Calculated properties

r²SCAN gives the 121Sb Mössbauer spectrum of CrSb2 in P-1 an average Mössbauer isomer shift (IS) referenced to InSb of -0.87 mm/s.